DFT results

When Rb₂LiAlF₆ (P3̄m1) is calculated with r2SCAN meta-GGA, the lowest Γ-point phonon frequency excluding acoustic modes (imaginary reported as negative) is 48.54 cm^-1. We ran PET-OMAD-S (machine-learned potential) on Au₂In₃Sb (R3m) and found that its lowest Γ-point phonon frequency excluding acoustic modes (imaginary reported as negative) is 22.32 cm^-1. When CaYIr₄ (F4̄3m) (+1% (001) biaxial strain) is calculated with r2SCAN meta-GGA, the lowest Γ-point phonon frequency excluding acoustic modes (imaginary reported as negative) is 60.35 cm^-1. When ordered Sn₀.₄Si₀.₆ (Imm2) (pressurized to 6 GPa) is calculated with PET-OMAD-S (machine-learned potential), the lowest Γ-point phonon frequency excluding acoustic modes (imaginary reported as negative) is 22.47 cm^-1. We ran DFT (PBEsol) on Mo₂Ru₄CuAl (R3̄m) and found that its lowest Γ-point phonon frequency excluding acoustic modes (imaginary reported as negative) is 111.5 cm^-1, its ρab (phonon-limited, 300 K) is 39.06 uOhm cm, its ρc (phonon-limited, 300 K) is 36.99 uOhm cm, its electron-phonon coupling constant λ is 0.305 and its mean free path of electrons at 300 K is 6.638 nm. We ran DFT (PBEsol) on ScIn3AlN5 (R3m) and found that its lowest Γ-point phonon frequency excluding acoustic modes (imaginary reported as negative) is 53.84 cm^-1. When Ga₄AlBN₆ (R3) (pressurized to 4 GPa) is calculated with r2SCAN meta-GGA, the lowest Γ-point phonon frequency excluding acoustic modes (imaginary reported as negative) is 166.4 cm^-1. We ran PET-OMat-S (machine-learned potential) on Hf4PbGeAs6 (I-42m) and found that its lowest Γ-point phonon frequency excluding acoustic modes (imaginary reported as negative) is 55.90 cm^-1. When Ga₄NAs₃ (Pmm2) is calculated with DFT (PBEsol), the lowest Γ-point phonon frequency excluding acoustic modes (imaginary reported as negative) is 65.73 cm^-1. When LaNiGe₂Si (I4mm) is calculated with MACE-MPA-0 (machine-learned potential), the lowest Γ-point phonon frequency excluding acoustic modes (imaginary reported as negative) is 103.9 cm^-1. When CsInS2 (I-4m2) is calculated with r2SCAN meta-GGA, the lowest Γ-point phonon frequency excluding acoustic modes (imaginary reported as negative) is 59.24 cm^-1, the average lattice thermal conductivity at 300 K is 2.741 W m⁻¹ K⁻¹, the lattice contribution to the thermal conductivity normal to the c axis at 300 K is 3.296 W m⁻¹ K⁻¹, the κph ∥ c at 300 K is 1.630 W m⁻¹ K⁻¹ and the κl,avg (300 K, no isotope scattering) is 2.748 W m⁻¹ K⁻¹. When beta-NaFeO2-type zinc germanium dinitride (+0.75% (001) biaxial strain) is calculated with r2SCAN meta-GGA, the lowest Γ-point phonon frequency excluding acoustic modes (imaginary reported as negative) is 131.1 cm^-1, the average electronic part of the relative permittivity is 5.555 and the static refractive index n(0) averaged over directions is 2.357. In the lab, ZnGeN2 (Pna21) shows a refractive index of 2.46 (film, at 632.8 nm, along c, ellipsometry). We ran HSE06 hybrid DFT on CsK3Cl4 (Cmmm) (+4.5% biaxial strain in the (010) plane) and found that its lowest Γ-point phonon frequency excluding acoustic modes (imaginary reported as negative) is 42.25 cm^-1. When trilithium niobate (I4/mmm) ((110) plane strained biaxially by +1.5%, remaining dimensions unchanged) is calculated with DFT (PBEsol), the lowest Γ-point phonon frequency excluding acoustic modes (imaginary reported as negative) is -158.9 cm^-1. We ran PET-MAD-S 1.6 (machine-learned potential) on KNa2Au3P2 (R-3m) (+3% shear strain between [1-100] and [0001]) and found that its lowest Γ-point phonon frequency excluding acoustic modes (imaginary reported as negative) is 42.18 cm^-1. We ran N12 on FeAsTe (P21/c) (-3% uniaxial strain along [010]) and found that its lowest Γ-point phonon frequency excluding acoustic modes (imaginary reported as negative) is 101.3 cm^-1. When Zr₂VB₄ (Immm) (-1.2% (001) biaxial strain) is calculated with PET-OMAD-S (machine-learned potential), the lowest Γ-point phonon frequency excluding acoustic modes (imaginary reported as negative) is 195.5 cm^-1. When Al₄As₃Bi (Amm2) (in the unit cell of Ga₄As₃Bi) is calculated with PET-OMAD-S (machine-learned potential), the lowest Γ-point phonon frequency excluding acoustic modes (imaginary reported as negative) is 33.45 cm^-1. We ran MACE-MPA-0 (machine-learned potential) on YB (Cmcm) and found that its lowest Γ-point phonon frequency excluding acoustic modes (imaginary reported as negative) is 101.7 cm^-1. We ran MACE-MPA-0 (machine-learned potential) on WV₄C₅ (P6̄m2) and found that its lowest Γ-point phonon frequency excluding acoustic modes (imaginary reported as negative) is 82.18 cm^-1. We ran PET-OMat-S (machine-learned potential) on ScZrGa (I4mm) (in the unit cell of ScZrAl) and found that its lowest Γ-point phonon frequency excluding acoustic modes (imaginary reported as negative) is 132.4 cm^-1. We ran r2SCAN+rVV10 on silicon sesquitelluride (R3̄m) (in the unit cell of Ge₂Te₃) and found that its lowest Γ-point phonon frequency excluding acoustic modes (imaginary reported as negative) is 45.52 cm^-1. When N₂H₈AtCl (F4̄3m) is calculated with r2SCAN+D3(BJ), the lowest Γ-point phonon frequency excluding acoustic modes (imaginary reported as negative) is 76.56 cm^-1, the average electronic part of the relative permittivity is 3.168, the static refractive index n(0) averaged over directions is 1.780 and the double refraction (ne − no) is 0.000. When SiC (Cmmm) is calculated with PBEsol+D3(BJ), the lowest Γ-point phonon frequency excluding acoustic modes (imaginary reported as negative) is 228.8 cm^-1.